ωB97M-V//r²SCAN+rVV10 predicts that the reaction AlI3* → Al vacancy + AlI3(g) at a top Al atom (originally bonded to 2 O and 2 F) on non-crystalline Al2O3 with 7.2 F atoms per square nanometre (1.11 nm² cell) (remark: not checked against measurements; a state may be metastable; one patch of a glass that a learned potential made; the surface is metastable, as it has a lower form) has a desorption energy of the volatile etch product of 2.06 eV. PBEsol + Boltzmann transport gives cubic Li (lithium) (space group Im-3m) an electron mean free path at 295 K, ρλ/ρ_ph of 8.55 nm and a current-weighted average mean free path of electrons at 295 K of 11.4 nm. PBE0-D3(BJ) predicts that the gas-phase reaction SiH3(OtBu) → SiH2 + tBuOH (remark: not checked against measurements) has a ΔH(298 K) of reaction of 314.2 kJ mol⁻¹ and an entropy of reaction at 298 K and 1 bar of 154 J/(mol K). r²SCAN+rVV10 gives a C atom (in C4H10Al; bonded to 2 H, C and Al; C-C 1.53 Å, C-Al 1.98 Å) of reacted AlEt3 (split into C4H10Al (on Co) and C2H5 (on Co)) on clean Co(0001) (coverage 1.19 per nm²) (remark: other products may be lower) a r(C-H) of 1.10 Å and a height above the topmost non-hydrogen atom of the adsorbate-free surface of 3.7 Å. r²SCAN predicts that Sb on Zn's site in wurtzite ZnO (space group P63mc) (charge +1) has a Zn Bader charge averaged over 2 atoms located 3.5 Å from the center of the defect of 1.27 e. rev-vdW-DF2 gives one adsorbed H atom on the bare (10-10) surface of GaN (remark: the same calculation in r2SCAN+rVV10 missed its lab check on barriers) a minimum activation energy for surface diffusion by hopping of 2.066 eV and an activation energy for surface diffusion by hopping, second-lowest-barrier direction of 2.267 eV. LDA on r²SCAN+rVV10 geometries gives Sc dopant on the Al sublattice at the (10-10)-plane 180° domain wall in wurtzite AlN (the zigzag inversion boundary IDB*, at -2% biaxial strain across the polar axis, charge 0, one defect per 92 Å² of wall, wall moving held flat) (remark: not checked against measurements) a migration barrier for the domain-wall step through the defect, easier direction of 3.721 eV, an activation energy of the single wall step that crosses the defect, taken in the harder direction of 3.784 eV, a largest overall uphill energy for the domain wall to get past the defect, easier of the two directions of 3.770 eV, an E_a for domain-wall motion past the defect (overall, hard direction) of 3.787 eV and a barrier to domain-wall motion in the defect-free reference, same wall area of 3.702 eV. ωB97M-V/SMD//B3LYP-D4 gives the first-formed intermediate of the aqueous etch step in which H2O, with the help of H3PO4, breaks the Si-N bond of Si(NH2)2(OH)-NH2 (a cluster representing silicon nitride) (3 further explicit waters, etchant at 1 mol/L, associative path; at this point: adduct) a Si-N WBO (bond to leaving group) of 0.44, an IAO atomic charge at the Si centre of 1.77 e and an IAO partial charge of the leaving nitrogen atom of -0.78 e. r²SCAN with HSE06 band edges gives Ta-site Zr in orthorhombic tantalum(V) nitride (on the 4c site with 6 N neighbours at a mean 2.08 Å, with the pure elements as reservoirs) (remark: not checked against measurements) a defect formation energy E^f for a mid-gap Fermi level of -0.42 eV and a thermodynamically stable charge state at E_F = E_VBM + E_g/2 of -1 e. DD-RSH-CAM gives Al-site Cr in monoclinic ordered In0.125Al0.875N (space group Cm) (an ordered alloy, on the 4b site with 4 N neighbours at a mean 1.89 Å) (remark: this method missed its lab check on levels) a full width at half maximum of the emission band at 300 K for electron capture at charge +1 of 0.75 eV. r²SCAN+rVV10 predicts that the reaction O(g) → O(surface) on initially bare Pt(111), after adsorbing 1.2 O per nm² (0.80 nm² cell) (remark: this method missed its lab check; r2SCAN+rVV10's magnetism here may be an artefact) has an average reaction energy from zero to this coverage of -4.18 eV. LAK ΔSCF on r²SCAN geometries gives the metal atom (of those within 4 Å) whose 1s level changes most at an O vacancy (charge +2) in non-crystalline In–Ga–Zn oxide with [In]:[Ga]:[Zn] = 5:1:3 (remark: not checked against measurements; a learned potential made the glass; without the cell's charged background, about 0.2 eV higher per unit of positive charge; some sites aren't minima in HSE06; some sites include a lasting rearrangement of the glass) a mean In 3d core-level binding-energy shift over 10 In sites (relative to the In mean in the defect-free film) of 0.37 eV, a minimum In 3d core-level shift (CLS) across 10 In sites, referenced to the mean In binding energy in the defect-free film of 0.08 eV and an In 3d binding energy minus its mean over In atoms in the defect-free film, highest of 10 sites where the atom in question is In of 1.07 eV. PBE0-D3(BJ) predicts that gaseous YF3 has a R(Y-F), central atom-ligand of 1.991 Å, an intrinsic atomic orbital (IAO) charge of the central Y atom of 1.73 e and a Bader charge of the central Y atom of 2.34 e. HSE06 ΔSCF gives an O atom (bonded to 1 H at 0.96 Å and 1 Ge at 1.74 Å with an angle of 116°; 4.9 Å into the amorphous GeO2 from the interface) in a stack of GeO2 layer on the (001) surface of germanium (remark: atoms' shifts narrowly missed their lab check; one small model of the interface) an E_B − ⟨E_B⟩ for O 1s (average taken inside the amorphous GeO2) of 0.52 eV. LAK on r²SCAN geometries gives an H atom (neighbours Zn at 1.68 Å (which has 3 O), Zn at 1.69 Å (3 O); nearest O at 2.56 and 2.65 Å) at interstitial H (charge -1; as H on metal; nearest metals Zn at 1.7 Å, Zn at 1.7 Å, In at 2.5 Å, Ga at 3.0 Å and Zn at 3.2 Å) in non-crystalline In–Ga–Zn oxide with [In]:[Ga]:[Zn] = 2:1:1 (remark: such values missed their lab check, which had only other elements; a learned potential made the glass; usually not the lowest form at this charge) a ²H QCC (C_Q) of 0.074 MHz and an EFG asymmetry parameter η of 0.27. HSE06 on r²SCAN+rVV10 geometries predicts that polar orthorhombic (Pca21) HfO2 with Mn on 9.38% of the cation sites and compensating vacancies on 4.69% of the O sites (stress-free, one quasi-random Hf29Mn3O61 cell, uniform polarization reversal with the polar and spacer layers swapping roles) (remark: not checked against measurements; the polar phase is strongly distorted) has a barrier height for polarization switching of 55.0 meV per formula unit. HSE06 on r²SCAN geometries predicts that a Ga atom (neighbours O at 1.77, 1.78 and 1.79 Å; nearest metal Zn at 3.07 Å; 2.04 Å from the defect) at an O vacancy (charge +2; the missing O was bonded to 1 Ga and 2 Zn; nearest metals Zn at 2.0 Å, Ga at 2.0 Å, Zn at 2.5 Å, Zn at 3.2 Å and Ga at 3.2 Å) in amorphous Ga-Zn mixed oxide with a molar Ga-to-Zn ratio of 1:5 (remark: such values missed their lab check; a learned potential made the glass) has a C_Q(⁷¹Ga) of 65.2 MHz and an EFG asymmetry parameter η of 0.05. scalar-relativistic MP2 predicts that a pair of neutral Si and In atoms in vacuum (lowest electronic state found, classical scattering by the repulsive part of the potential, by centre-of-mass energy) (remark: not checked against measurements) has a transport cross section at 100 eV of 3.81 Å², a transport cross section at 300 eV of 2.34 Å², a transport cross section at 1000 eV of 1.21 Å² and a transport cross section at 3000 eV of 0.576 Å². RPBE//r²SCAN+rVV10 predicts that the reaction PH3(g) → PH2* + H* (dissociative adsorption; PH2 goes to the Ga atom and H to the As atom) at the two atoms of one dimer (bare Ga and bare As) on clean GaAs(001)-c(4×4)α (the dimer is the middle one of its block, 1.28 nm² cell) (remark: r2SCAN+rVV10 missed its lab check on barriers) has an activation barrier relative to the adsorbed state of 1.33 eV, a transition state energy with respect to the isolated reactants of 1.07 eV and a reverse barrier height E_b,rev of 1.06 eV. GGA-PBEsol gives P21/c monoclinic Hf0.5Zr0.5O2 with 3.12% La and 3.12% Y cation-site substitution and 1.56% compensating O-site vacancies (stress-free, one quasi-random Hf15Zr15LaYO63 cell) (remark: not checked against measurements) a minimum pseudocubic lattice parameter of 5.134 Å, a middle pseudocubic lattice parameter of 5.216 Å and a max(a_pc, b_pc, c_pc) of 5.303 Å. LAK on r²SCAN geometries gives an O atom (bonded to 2 In and 2 Zn at 2.07 to 2.15 Å) in amorphous In-Zn mixed oxide with a molar In-to-Zn ratio of 1:3 (defect-free, quenched sample 2) (remark: such values missed their lab check; a learned potential made the glass) a C_Q (e²qQ/h) of ¹⁷O of 3.41 MHz. r²SCAN predicts that 3C-SiC (space group F-43m) with 0.926% of the C atoms replaced by As (4.5×10²⁰ cm⁻³) (periodic array of neutral dopants, at the undoped r2SCAN lattice, no spin-orbit coupling) (remark: the same calculation in HSE06 missed its lab check) has a theoretical bandgap shift upon doping, measured between the host-like band edges of -0.047 eV. r²SCAN molecular dynamics gives the recoil ejection of H from the surface of rearranged form of amorphous SiO2 with OH (kick along the outward normal to the H atom, which has 1 H-O bond to the surface and is outermost, 1.45 nm² cell at 0 K, one trajectory after a recoil of 7.065 eV) (remark: a learned potential made the glass) a kinetic energy of the hydrogen atom's motion normal to the surface at 1.51 fs into the trajectory of 5.73 eV, a kinetic energy of the hydrogen atom's motion normal to the surface at 3.28 fs into the trajectory of 3.01 eV, a kinetic energy of the hydrogen atom's motion normal to the surface at 6.06 fs into the trajectory of 0.96 eV, a kinetic energy of the hydrogen atom's motion normal to the surface at 11.09 fs into the trajectory of 0.29 eV and a kinetic energy of the hydrogen atom's motion normal to the surface at 18.79 fs into the trajectory of 0.17 eV. rev-vdW-DF2 gives parallel-stacked bilayer InSe in the AbbA BccB configuration (at +4% biaxial strain, sites lettered from the bottom, anions in capitals) (remark: not checked against measurements) an out-of-plane potential difference (top minus bottom, in vacuum) of 23.2 mV, an interlayer shear mode frequency in the rigid-layer approximation of 14.6 1/cm, an ω_LBM (rigid layers) of 24.1 1/cm and an interlayer electrostatic potential difference (top minus bottom, averaged over each layer's atoms) of 20.7 mV.